Calculated properties

reaction SiOCH(CH3)2* → CH3CH(CH3)O* + Si* on Si/Ti-terminated C54-TiSi2(131) (axes a < b < c) by harmonic transition-state theory on rev-vdW-DF2 (remark: this method missed its lab check on barriers) -> log10 of the rate constant of the forward reaction in s⁻¹ at 200 °C 11.8, log10 of the rate constant of the forward reaction in s⁻¹ at 300 °C 12.0, log10 of the rate constant of the forward reaction in s⁻¹ at 400 °C 12.2, common logarithm of the rate constant of the back reaction in s⁻¹ per site, at 300 °C and unit coverages 7.7
the reaction cyclo[CCH(O)CH2CH2CHCHCH2CH2]* → cyclo[CCH(O)CH2CH2CCHCH2CH2]* + H* on Ir(100) by harmonic transition-state theory on optB88-vdW//rev-vdW-DF2 (remark: the same calculation in rev-vdW-DF2 missed its lab check on barriers) -> log10 of the rate constant of the forward reaction in s⁻¹ at 200 °C 12.6, log10 of the rate constant of the forward reaction in s⁻¹ at 300 °C 12.7, log10 of the rate constant of the forward reaction in s⁻¹ at 400 °C 12.8, common logarithm of the rate constant of the back reaction in s⁻¹ per site, at 300 °C and unit coverages 7.0
reaction Ni(tmeda)Cl2* → NiCl2* + tmeda* on Al/Ni-terminated NiAl(110) precovered with 6.1 Cl per nm², 1.64 nm² cell, tmeda: tetramethylethylenediamine by harmonic transition-state theory on optB88-vdW//rev-vdW-DF2 (remark: the same calculation in rev-vdW-DF2 missed its lab check on clean surfaces' barriers; the barrier may be too high, as the path starts above the reactants' lowest state; the search may have missed a lower arrangement of the layer; the path may rise further; only an estimate, as no saddle converged; may be too fast, as any rise to the separated fragments isn't counted) -> log10 of the rate constant of the forward reaction in s⁻¹ at 200 °C 4.4, log10 of the rate constant of the forward reaction in s⁻¹ at 300 °C 5.8, log10 of the rate constant of the forward reaction in s⁻¹ at 400 °C 6.8
the reaction CH3CCHCCH* → CH3CCHC* + CH* on Al-terminated Ni2Al3(10-11) by harmonic transition-state theory on rev-vdW-DF2 (remark: this method missed its lab check on barriers) -> log10 of the rate constant of the forward reaction in s⁻¹ at 200 °C -1.4, log10 of the rate constant of the forward reaction in s⁻¹ at 300 °C 1.2, log10 of the rate constant of the forward reaction in s⁻¹ at 400 °C 3.1, common logarithm of the rate constant of the back reaction in s⁻¹ per site, at 300 °C and unit coverages -7.5
dissociation of adsorbed SiFN(CH3)2 into adsorbed SiN(CH3)2 and F on the Si/Ti-terminated Ti5Si3(0001) surface by harmonic transition-state theory on optB88-vdW//rev-vdW-DF2 (remark: the same calculation in rev-vdW-DF2 missed its lab check on barriers; the program warned about an electronic state; the barrier may be too low, as DFT didn't follow the whole path) -> log10 of the rate constant of the forward reaction in s⁻¹ at 200 °C 9.8, log10 of the rate constant of the forward reaction in s⁻¹ at 300 °C 10.3, log10 of the rate constant of the forward reaction in s⁻¹ at 400 °C 10.7, common logarithm of the rate constant of the back reaction in s⁻¹ per site, at 300 °C and unit coverages 4.1
bond scission of adsorbed NiCl2 that gives NiCl* and Cl* on nickel (111) by harmonic transition-state theory on optB88-vdW//rev-vdW-DF2 (remark: the same calculation in rev-vdW-DF2 missed its lab check on barriers) -> log10 of the rate constant of the forward reaction in s⁻¹ at 200 °C 9.3, log10 of the rate constant of the forward reaction in s⁻¹ at 300 °C 9.9, log10 of the rate constant of the forward reaction in s⁻¹ at 400 °C 10.3, common logarithm of the rate constant of the back reaction in s⁻¹ per site, at 300 °C and unit coverages 11.3, log10 γ at 300 °C, γ = reaction probability per gas-surface collision 0.0
surface reaction Si2H6(ads) → 2 SiH3(ads) on Mo(321) with N(CH3)2 preadsorbed at a coverage of 3.6 nm⁻², surface cell area 1.11 nm² by harmonic transition-state theory on r²SCAN+rVV10//rev-vdW-DF2 (remark: the same calculation in rev-vdW-DF2 missed its lab check on clean surfaces' barriers; an adsorbed state may be short-lived; only a state on top of the layer, and a chemisorbed one may have been missed; it may split as it lands; the layer rearranges into a higher form than its reference, and a lower one may exist; getting through the layer probably has a higher barrier; only an estimate, as no saddle converged) -> log10 of the rate constant of the forward reaction in s⁻¹ at 200 °C 13.0, log10 of the rate constant of the forward reaction in s⁻¹ at 300 °C 13.1, log10 of the rate constant of the forward reaction in s⁻¹ at 400 °C 13.1
reaction SiH3CH3* → CH3* + SiH3* on Ru/Si-terminated CsCl-type RuSi(110) precovered with 13.4 O per nm², surface cell area 0.97 nm² by harmonic transition-state theory on RPBE//rev-vdW-DF2 (remark: the surface itself rearranges; the layer rearranges into a lower form than its reference; it may split as it lands; the layer has a lower arrangement that the search missed; counts from the reactant's rearranged layer; the top may be too high, as its layer is in a higher form than the reactant's; may include a further rebuilding of the surface; the reactant is unbound in this method, so this means little) -> log10 of the rate constant of the forward reaction in s⁻¹ at 200 °C -38.8, log10 of the rate constant of the forward reaction in s⁻¹ at 300 °C -30.2, log10 of the rate constant of the forward reaction in s⁻¹ at 400 °C -24.1
surface step Co(CO)3(NO)(ads) → Co(CO)3(ads) + NO(ads) on Co/Si-terminated CoSi(100) with a preadsorbed N(CH3)2 coverage of 2.6 nm⁻², surface cell area 1.17 nm² by harmonic transition-state theory on optB88-vdW//rev-vdW-DF2 (remark: the same calculation in rev-vdW-DF2 missed its lab check on clean surfaces' barriers; a pose with a barely broken bond is lower; an adsorbed state may be short-lived; it may split as it lands; the layer rearranges into a higher form than its reference, and a lower one may exist; no saddle, as the path falls straight to the products; may be too fast, as any rise to the separated fragments isn't counted) -> log10 of the rate constant of the forward reaction in s⁻¹ at 200 °C 13.0, log10 of the rate constant of the forward reaction in s⁻¹ at 300 °C 13.1, log10 of the rate constant of the forward reaction in s⁻¹ at 400 °C 13.1
c-[CCH2CH2CHCHCH2CHCH]* + O* → c-[CCH2CH2CHCCH2CHCH]* + OH* on Rh(100) by harmonic transition-state theory on r²SCAN+rVV10//rev-vdW-DF2 (remark: the same calculation in rev-vdW-DF2 missed its lab check on barriers) -> log10 of the forward reaction rate per site in s⁻¹ at unit coverages and 200 °C 0.7, log10 of the forward reaction rate per site in s⁻¹ at unit coverages and 300 °C 2.9, log10 of the forward reaction rate per site in s⁻¹ at unit coverages and 400 °C 4.4, common logarithm of the rate constant of the back reaction in s⁻¹ per site, at 300 °C and unit coverages 0.7
reaction (CH3)2NNH2* → N(CH3)2* + NH2* on Ru(0001) precovered with 1.3 cod per nm², 1.59 nm² cell, cod: 1,5-cyclooctadiene by harmonic transition-state theory on r²SCAN+rVV10//rev-vdW-DF2 (remark: the same calculation in rev-vdW-DF2 missed its lab check on clean surfaces' barriers; may be too fast, as any rise to the separated fragments isn't counted) -> log10 of the rate constant of the forward reaction in s⁻¹ at 200 °C 9.9, log10 of the rate constant of the forward reaction in s⁻¹ at 300 °C 10.5, log10 of the rate constant of the forward reaction in s⁻¹ at 400 °C 10.9
SiH3CH3* → SiH2CH3* + H* on the Si-terminated CoSi2(111) surface with 0.7 iPr-DAD/nm² preadsorbed, 1.49 nm² cell, iPr-dad: 1,4-diisopropyl-1,4-diazabutadiene by harmonic transition-state theory on optB88-vdW//rev-vdW-DF2 (remark: the same calculation in rev-vdW-DF2 missed its lab check on clean surfaces' barriers; DFT didn't follow the whole path; an earlier saddle may be higher) -> log10 of the rate constant of the forward reaction in s⁻¹ at 200 °C 9.1, log10 of the rate constant of the forward reaction in s⁻¹ at 300 °C 9.5, log10 of the rate constant of the forward reaction in s⁻¹ at 400 °C 9.8, common logarithm of the rate constant of the back reaction in s⁻¹ per site, at 300 °C and unit coverages 4.5
reaction Si2H6* → 2 SiH3* on Ni-terminated δ-Ni2Si(100) (axes b < a < c) precovered with 5.7 Cl per nm², surface cell area 1.05 nm² by harmonic transition-state theory on r²SCAN+rVV10//rev-vdW-DF2 (remark: the same calculation in rev-vdW-DF2 missed its lab check on clean surfaces' barriers; the layer rearranges into a higher form than its reference, and a lower one may exist; it may split as it lands; a lower path, on which other bonds change too, may exist) -> log10 of the rate constant of the forward reaction in s⁻¹ at 200 °C 2.9, log10 of the rate constant of the forward reaction in s⁻¹ at 300 °C 4.5, log10 of the rate constant of the forward reaction in s⁻¹ at 400 °C 5.7
reaction Si(CH3)(OC(CH3)(CHC(CH3)(O)))* → acac* + SiCH3* on Pt(111), acac: acetylacetonate by harmonic transition-state theory on RPBE//rev-vdW-DF2 -> log10 of the rate constant of the forward reaction in s⁻¹ at 200 °C 6.9, log10 of the rate constant of the forward reaction in s⁻¹ at 300 °C 8.1, log10 of the rate constant of the forward reaction in s⁻¹ at 400 °C 9.0, common logarithm of the rate constant of the back reaction in s⁻¹ per site, at 300 °C and unit coverages 11.7
the reaction AlH(CH3)2* → Al(CH3)2* + H* on Al-terminated RuAl(100) precovered with 14.9 Al per nm², 1.07 nm² cell by harmonic transition-state theory on RPBE//rev-vdW-DF2 (remark: the barrier may be too high, as the path starts above the reactants' lowest state; the layer is metastable) -> log10 of the rate constant of the forward reaction in s⁻¹ at 200 °C 6.8, log10 of the rate constant of the forward reaction in s⁻¹ at 300 °C 7.8, log10 of the rate constant of the forward reaction in s⁻¹ at 400 °C 8.5, common logarithm of the rate constant of the back reaction in s⁻¹ per site, at 300 °C and unit coverages 8.4, log10 γ at 300 °C, γ = reaction probability per gas-surface collision -1.6
the reaction Si3H8* → SiH3SiH2* + SiH3* on Si-terminated tetragonal MoSi2(112) precovered with 5.6 I per nm², 1.24 nm² cell by harmonic transition-state theory on optB88-vdW//rev-vdW-DF2 (remark: the same calculation in rev-vdW-DF2 missed its lab check on clean surfaces' barriers; the surface itself rearranges; the barrier may be far too high, as the path may not begin at the reactant's lowest pose; the layer rearranges into a higher form than its reference, and a lower one may exist; the search may have missed a lower arrangement of the layer; only an estimate, as no saddle converged) -> log10 of the rate constant of the forward reaction in s⁻¹ at 200 °C -17.0, log10 of the rate constant of the forward reaction in s⁻¹ at 300 °C -12.2, log10 of the rate constant of the forward reaction in s⁻¹ at 400 °C -8.8
elementary step *CO2 → *CO + *O over Sc/Si-terminated ScSi(010) (lattice parameters ordered c < a < b) by harmonic transition-state theory on optB88-vdW//rev-vdW-DF2 (remark: the same calculation in rev-vdW-DF2 missed its lab check on barriers; the saddle has no imaginary mode on a rigid slab) -> log10 of the rate constant of the forward reaction in s⁻¹ at 200 °C 4.5, log10 of the rate constant of the forward reaction in s⁻¹ at 300 °C 6.1, log10 of the rate constant of the forward reaction in s⁻¹ at 400 °C 7.1, common logarithm of the rate constant of the back reaction in s⁻¹ per site, at 300 °C and unit coverages 2.8, log10 γ at 300 °C, γ = reaction probability per gas-surface collision 0.0
dissociation of adsorbed HfF3 into adsorbed HfF2 and F on the Hf/N-terminated HfN(100) surface by harmonic transition-state theory on r²SCAN+rVV10//rev-vdW-DF2 (remark: the same calculation in rev-vdW-DF2 missed its lab check on barriers) -> log10 of the rate constant of the forward reaction in s⁻¹ at 200 °C 0.7, log10 of the rate constant of the forward reaction in s⁻¹ at 300 °C 2.7, log10 of the rate constant of the forward reaction in s⁻¹ at 400 °C 4.1, common logarithm of the rate constant of the back reaction in s⁻¹ per site, at 300 °C and unit coverages 4.9
reaction AlH2F* → AlHF* + H* on Al-terminated D023-ZrAl3(110) by harmonic transition-state theory on RPBE//rev-vdW-DF2 -> log10 of the rate constant of the forward reaction in s⁻¹ at 200 °C 10.9, log10 of the rate constant of the forward reaction in s⁻¹ at 300 °C 11.4, log10 of the rate constant of the forward reaction in s⁻¹ at 400 °C 11.7, common logarithm of the rate constant of the back reaction in s⁻¹ per site, at 300 °C and unit coverages 11.9, log10 γ at 300 °C, γ = reaction probability per gas-surface collision 0.0
reaction Si2H6* → SiH3SiH2* + H* on Si-terminated PtSi(011) (axes b < a < c) precovered with 4.4 PF3 per nm², surface cell area 1.58 nm² by harmonic transition-state theory on r²SCAN+rVV10//rev-vdW-DF2 (remark: the same calculation in rev-vdW-DF2 missed its lab check on clean surfaces' barriers; the layer rearranges into a lower form than its reference; the layer has a lower arrangement that the search missed; the barrier may be too high, as the path starts above the reactants' lowest state; counts from the reactant's rearranged layer; the top may be too high, as its layer is in a higher form than the reactant's; the search may have missed a lower arrangement of the layer) -> log10 of the rate constant of the forward reaction in s⁻¹ at 200 °C -1.2, log10 of the rate constant of the forward reaction in s⁻¹ at 300 °C 0.9, log10 of the rate constant of the forward reaction in s⁻¹ at 400 °C 2.4
reaction C2* → 2 C* on Al/Co-terminated CoAl(110) precovered with 6.6 AlCl per nm², surface cell area 0.91 nm² by harmonic transition-state theory on r²SCAN+rVV10//rev-vdW-DF2 (remark: the same calculation in rev-vdW-DF2 missed its lab check on clean surfaces' barriers; the slab's lower magnetic state isn't used) -> log10 of the rate constant of the forward reaction in s⁻¹ at 200 °C -11.7, log10 of the rate constant of the forward reaction in s⁻¹ at 300 °C -7.4, log10 of the rate constant of the forward reaction in s⁻¹ at 400 °C -4.4, common logarithm of the rate constant of the back reaction in s⁻¹ per site, at 300 °C and unit coverages -8.9
CO2(ads) → CO(ads) + O(ads) on Al/Cu-terminated θ-CuAl2(101) by harmonic transition-state theory on optB88-vdW//rev-vdW-DF2 (remark: the same calculation in rev-vdW-DF2 missed its lab check on barriers; the surface itself rearranges) -> log10 of the rate constant of the forward reaction in s⁻¹ at 200 °C 6.8, log10 of the rate constant of the forward reaction in s⁻¹ at 300 °C 8.0, log10 of the rate constant of the forward reaction in s⁻¹ at 400 °C 8.8, common logarithm of the rate constant of the back reaction in s⁻¹ per site, at 300 °C and unit coverages -1.1, log10 γ at 300 °C, γ = reaction probability per gas-surface collision -1.4